Computed values

gas-phase reaction ZrFCl3 → ZrCl3 + F by PBE0-D3(BJ) => R(Zr-F_LG) in the reactant, LG = leaving group 1.873 Å, cumulative Wiberg-Mayer bond order of the leaving ligand to the remaining fragment 0.90, reciprocal of the compliance constant of the bond that breaks 425 N/m, Bader charge of the leaving ligand in the reactant -0.67 e, electronic dissociation energy to unrelaxed fragments 646 kJ/mol
the gas-phase reaction ZrF2Cl2 → ZrFCl2 + F by PBE0-D3(BJ) => R(Zr-F_LG) in the reactant, LG = leaving group 1.878 Å, cumulative Wiberg-Mayer bond order of the leaving ligand to the remaining fragment 0.88, reciprocal of the compliance constant of the bond that breaks 421 N/m, Bader charge of the leaving ligand in the reactant -0.68 e, electronic dissociation energy to unrelaxed fragments 651 kJ/mol
the gas-phase reaction ZrCpF3 → ZrCpF2 + F by PBE0-D3(BJ) => R(Zr-F_LG) in the reactant, LG = leaving group 1.911 Å, cumulative Wiberg-Mayer bond order of the leaving ligand to the remaining fragment 0.82, reciprocal of the compliance constant of the bond that breaks 371 N/m, Bader charge of the leaving ligand in the reactant -0.71 e, electronic dissociation energy to unrelaxed fragments 649 kJ/mol
the gas-phase reaction ZrCp2F2 → ZrCp2F + F by PBE0-D3(BJ) => R(Zr-F_LG) in the reactant, LG = leaving group 1.937 Å, cumulative Wiberg-Mayer bond order of the leaving ligand to the remaining fragment 0.77, reciprocal of the compliance constant of the bond that breaks 317 N/m, Bader charge of the leaving ligand in the reactant -0.73 e, electronic dissociation energy to unrelaxed fragments 609 kJ/mol